Computed values

SiH2CH3 on Si-terminated tetragonal WSi2(112) in the presence of preadsorbed tungsten (18.5 × 10¹⁴ atoms/cm²), 1.24 nm² surface supercell; RPBE//rev-vdW-DF2 (remark: the same calculation in rev-vdW-DF2 missed its lab check on clean surfaces; an adsorbed state may be short-lived; the layer is metastable); formation energy (against CH4(g), SiH4(g) and H2(g)): -2.11 eV
substitutional H on an O site in amorphous gallium tin oxide (Ga/Sn = 1/1), averaged across sites, EF at the CBM, relative to half the O2 and half the H2 energies; HSE06 (remark: a learned potential made the glass; not checked against measurements); formation energy (charge +1): 3.26 eV
molybdenum on the aluminum site near the a-Al2O3/1L-MoS2 interface, 2.3 Å into the amorphous Al2O3 from interface 1, at a site bonded to 4 O, Fermi level at the VBM of monolayer MoS2, against bcc Mo and fcc Al; HSE06+D3(BJ) (remark: one site in one model; includes a wider rearrangement of the stack; not converged with the cell's size; a hybrid's energy for a metal is a doubtful reference; not checked against measurements); formation energy (charge +3): 1.68 eV; formation energy (charge +2): 2.20 eV
SiFN(CH3)2 on Co/Si-terminated CoSi2(110); RPBE//rev-vdW-DF2 (remark: the same calculation in rev-vdW-DF2 missed its lab check; the surface itself rearranges); formation energy (against CH4(g), NH3(g), SiH4(g), HF(g) and H2(g)): 1.07 eV
Rh(cyclo[CCHCHCHCH])(cod) adsorbed on Rh(100), cod: 1,5-cyclooctadiene; RPBE//rev-vdW-DF2 (remark: the same calculation in rev-vdW-DF2 missed its lab check; an adsorbate's ring lies on the surface, and has nearly left its metal); formation energy (against Rh(s), CH4(g) and H2(g)): 14.87 eV
CH3CHOH adsorbed on Ru(0001) precovered with 5.9 Cl per nm², 1.02 nm² cell; rev-vdW-DF2 (remark: this method missed its lab check on clean surfaces); formation energy (against CH4(g), H2O(g) and H2(g)): 1.41 eV; change in adsorption energy from the clean surface (positive if weaker): 0.18 eV
interstitial O near the interface of SiO2 on Si(110), 5.7 Å into the amorphous SiO2 from interface 2, bonded to 1 H + 1 O at charge 0, bonded to 1 H + 1 Si at charge -2, Fermi level at the VBM of Si, against O2 molecules; r²SCAN (remark: one site in one model; not converged with the cell's size; not checked against measurements); formation energy (charge -2): 1.74 eV
cyclo[CCCHCHCHCH] on Si/Ti-terminated (131)-oriented TiSi2 (C54 structure type, axes chosen so that a < b < c); optB88-vdW//rev-vdW-DF2 (remark: the same calculation in rev-vdW-DF2 missed its lab check); formation energy (against CH4(g) and H2(g)): 5.64 eV
SiHCl2 adsorbed on Si-terminated Mo3Si(110) precovered with 3.0 CO per nm², 1.35 nm² cell; RPBE//rev-vdW-DF2 (remark: the same calculation in rev-vdW-DF2 missed its lab check on clean surfaces); formation energy (against HCl(g), SiH4(g) and H2(g)): -1.92 eV; change in adsorption energy from the clean surface (positive if weaker): 0.10 eV
Al(N(CH3)3) adsorbed on Al/Cu-terminated θ-CuAl2(101); optB88-vdW//rev-vdW-DF2 (remark: the same calculation in rev-vdW-DF2 missed its lab check); formation energy (against Al(s), CH4(g), NH3(g) and H2(g)): 1.44 eV
CH2CH2OH adsorbed on Ir(111) precovered with 2.5 Me-amd per nm², 1.61 nm² cell, Me-amd: N,N'-dimethylacetamidinate; rev-vdW-DF2 (remark: this method missed its lab check on clean surfaces); formation energy (against CH4(g), H2O(g) and H2(g)): 1.52 eV
Ge vacancy near the interface of HfO2/SiO2 on Si0.75Ge0.25(001) pseudomorphically strained to Si, 7.3 Å into the Si0.75Ge0.25 from interface 4, the lower (001) face of Si0.75Ge0.25 against SiO2, at a site bonded to 1 Ge + 3 Si, Fermi level at the VBM of Si0.75Ge0.25, against Ge; r²SCAN (remark: one site in one model; a nearby site is lower; a lower state of another sort isn't counted; not converged with the cell's size; not checked against measurements); formation energy (charge +1): 3.41 eV